crystal & symmetry & method & remark & result \\
\hline
LiCuMg2O4 & C2/c, no. 15 & r2SCAN + spin-orbit coupling & - & spin-orbit-induced spin splitting in the valence band 0.00 meV; linear-in-k valence-band spin-splitting parameter 0.00 eV Å; CB spin splitting 0.00 meV; conduction-band spin-splitting coefficient α 0.00 eV Å \\
Sc6Ag5Al & Cmmm, no. 65 & r2SCAN & - & Sc 3d electron count per atom (filled states) 1.8; EF-referenced center of mass of the occupied Sc 3d partial DOS -1.75 eV; Ag 4d electron count per atom (filled states) 9.7; EF-referenced center of mass of the occupied Ag 4d partial DOS -5.36 eV; Al 3p electron count per atom (filled states) 2.9; EF-referenced center of mass of the occupied Al 3p partial DOS -2.17 eV \\
MgHfPd & P4/nmm, no. 129 & r2SCAN & - & density of states at the Fermi level 0.52 per eV per atom \\
Cs3CaIn3I8 & R-3m, no. 166 & r2SCAN+rVV10 & - & EFG Vzz (Cs) -5.75 ×10²¹ V/m²; asymmetry parameter of the electric field gradient at Cs 0.20; magnitude of CQ(Cs) 0.477 MHz; Cs NQR frequency ν_NQR (highest line) 0.102 MHz; EFG Vzz (Ca) 0.25 ×10²¹ V/m²; asymmetry parameter of the electric field gradient at Ca 0.00 \\
K3GdF6 & P2_1/c, no. 14 & r2SCAN & - & B/G 2.48; longitudinal wave speed cL 3.86 km s⁻¹; transverse elastic wave velocity vt 1.98 km s⁻¹; mean acoustic wave velocity 2.21 km s⁻¹; ΘD 248 K; minimal lattice thermal conductivity (k_min) 0.61 W/mK \\
PbMnIrO6 & P-31c, no. 163 & r2SCAN+U & - & size of the spin moment per manganese atom with spin-orbit interaction included 2.61 μB; size of the spin moment per iridium atom with spin-orbit interaction included 0.91 μB; size of the spin moment per oxygen atom with spin-orbit interaction included 0.17 μB \\
ScNiIrAl & F-43m & r2SCAN & - & intensity reflection coefficient at 450 nm 37 %; intensity reflection coefficient at 550 nm 37 %; intensity reflection coefficient at 633 nm 45 %; intensity reflection coefficient at 650 nm 48 % \\
Ba3In2O5F2 & I4/mmm, no. 139 & GW (G0W0 from r2SCAN) & - & computed Eg (direct) 4.84 eV; VBM quasiparticle weight Z 0.78; quasi-particle pole strength at the conduction band bottom 0.84; computed E_gap with SO coupling 3.85 eV; computed SOC-corrected minimum direct gap 4.80 eV \\
NaGaSiO4 & P6_3, no. 173 & r2SCAN & - & heat of formation -2.52 eV atom⁻¹ \\
ZrW2Fe9 & R-3m, no. 166 & r2SCAN & - & plasma energy 2.76 eV; RMS Fermi velocity 2.65 ×10⁵ m/s; λ × ρ0 18.4 ×10⁻¹⁶ Ω m²; lowest free-carrier plasma energy 2.66 eV; plasma frequency along the direction where it is highest 2.80 eV; best-axis ρλ 17.5 ×10⁻¹⁶ Ω m² \\
RuAuZn & P4/nmm & r2SCAN & - & shear modulus of elasticity 51.7 GPa; Young's modulus (Y) 141 GPa; Poisson ratio (ν) 0.36; density 13.5 g/cm^3; bulk modulus B 167 GPa; Ranganathan–Ostoja-Starzewski anisotropy index 1.2 \\
NbFeAl2 & P4/mmm, no. 123 & r2SCAN & - & bare Drude plasma energy 3.90 eV; smallest eigenvalue of the unscreened plasma frequency tensor 2.98 eV; energy of the lowest-lying plasmon 19.26 eV; solar energy absorption of an opaque layer 45 %; visible transmittance T_vis at a film thickness of 10 nm 26 %; energy width ΔE of the hyperbolic window 0.00 eV \\
ordered LaPd2As0.5P1.5 & P-4m2, no. 115 & r2SCAN & - & La 5d electron count per atom (filled states) 2.1; EF-referenced center of mass of the occupied La 5d partial DOS -3.02 eV; La 4f electron count per atom (filled states) 0.2; EF-referenced center of mass of the occupied La 4f partial DOS -2.12 eV; Pd 4d electron count per atom (filled states) 9.2; EF-referenced center of mass of the occupied Pd 4d partial DOS -3.81 eV \\
La2Ni4InP3 & P-4m2, no. 115 & r2SCAN & - & ratio of absorption cross-section to particle volume for a small sphere suspended in water at wavelengths of 400 to 700 nm 16 μm²/μm³; ratio of absorption cross-section to particle volume for a small sphere suspended in water at wavelengths of 700 to 1350 nm 8.2 μm²/μm³ \\
MnFeSb & Pnma, no. 62 & r2SCAN & - & mean atomic volume 17.8 Å³/atom \\
Ca3Au8Si3 & C2/m, no. 12 & r2SCAN & - & ε2 at 3 eV excluding the intraband (Drude) term 9.6; ε2 at 5 eV excluding the intraband (Drude) term 5.9 \\
TiNi2Al3 & P4/mmm, no. 123 & r2SCAN & - & elastic stiffness C11 226 GPa; elastic stiffness C12 115 GPa; elastic stiffness C13 117 GPa; elastic stiffness C33 202 GPa; elastic stiffness C44 132 GPa; elastic stiffness C66 105 GPa \\
Sc2Rh2Zn & Immm & r2SCAN & - & Sc 3d electron count per atom (filled states) 1.8; EF-referenced center of mass of the occupied Sc 3d partial DOS -2.32 eV; Rh 4d electron count per atom (filled states) 8.6; EF-referenced center of mass of the occupied Rh 4d partial DOS -2.60 eV; Zn 3d electron count per atom (filled states) 9.9; EF-referenced center of mass of the occupied Zn 3d partial DOS -7.25 eV \\
CaLa2As3 & P-3m1, no. 164 & r2SCAN+rVV10 & - & ⟨q_Bader⟩(Ca) 1.44 e; ⟨q_Bader⟩(La) 1.65 e; ⟨q_Bader⟩(As) -1.58 e \\
ScNi8 & I4/mmm & r2SCAN & - & bare Drude plasma energy 4.31 eV; energy of the lowest-lying plasmon 11.01 eV; plasmonic FOM (−Re ε/Im ε) at 633 nm 0.27; solar energy absorption of an opaque layer 35 %; visible transmittance T_vis at a film thickness of 10 nm 20 %; energy width ΔE of the hyperbolic window 0.00 eV \\
ZrGeTeSe3 & Cmc2_1, no. 36 & r2SCAN+rVV10 shifted to the HSE06 gap & - & computed onset–gap separation (E_onset − E_gap) 0.45 eV; photon energy at which the direct absorption coefficient reaches 10 μm⁻¹ 2.17 eV; direct absorption coefficient at 589 nm 8.9 per μm; maximum theoretical PV efficiency for a 0.5-micrometer-thick absorber (direct absorption only) 22.1 % \\
K4VCl6 & P4/mnc & r2SCAN+U+rVV10 & - & nearest-neighbour V–Cl distance 2.48 angstrom; nearest-neighbour K–Cl distance 3.10 angstrom \\
Sr3Y2PuN6 & C2/m & r2SCAN & - & me* at 17° from a 4.0 mₑ; electron effective mass along [010] 5.2 mₑ; electron effective mass at 17° from the normal to the ab plane 11 mₑ \\
Cu2FeInTe4 & I-4, no. 82 & r2SCAN+rVV10 & - & mean Cu Bader volume 16.8 Å3; mean Fe Bader volume 16.0 Å3; mean In Bader volume 24.0 Å3; mean Te Bader volume 37.4 Å3 \\
ordered RaSe0.5S0.5 & R-3m, no. 166 & r2SCAN+rVV10 & - & EFG Vzz (Ra) 0.26 ×10²¹ V/m²; asymmetry parameter of the electric field gradient at Ra 0.00; EFG Vzz (Se) 0.72 ×10²¹ V/m²; asymmetry parameter of the electric field gradient at Se 0.00; EFG Vzz (S) -0.28 ×10²¹ V/m²; asymmetry parameter of the electric field gradient at S 0.00 \\
Cs3Np2Cl9 & R-3c & r2SCAN+U & - & heat of formation -2.39 eV atom⁻¹ \\
CaSc4Ag5 & P4/mmm, no. 123 & r2SCAN & metallic, and in good metals electrons carry most of the heat & B/G 2.46; longitudinal wave speed cL 4.37 km s⁻¹; transverse elastic wave velocity vt 2.25 km s⁻¹; mean acoustic wave velocity 2.51 km s⁻¹; ΘD 272 K; minimal lattice thermal conductivity (k_min) 0.65 W/mK \\
ordered RbTe0.5S0.5 & Pnma, no. 62 & r2SCAN+rVV10 & - & CBM effective mass 1.40 mₑ \\
CsPbPdF6 & Imma & r2SCAN & - & net magnetization 0.00 μB/atom \\
Hf2N2Se & Immm, no. 71 & r2SCAN & - & CBM effective mass 0.52 mₑ \\
Cu(SCN)2 & P-1 & r2SCAN+rVV10 & - & elastic stiffness C44 4.4 GPa; elastic stiffness C55 8.5 GPa; elastic stiffness C66 14.6 GPa; elastic stiffness C14 -1.0 GPa; elastic stiffness C15 -0.8 GPa; elastic stiffness C16 4.1 GPa \\
Ba6Pt2AuN & R3, no. 146 & r2SCAN & - & heat of formation -0.66 eV atom⁻¹ \\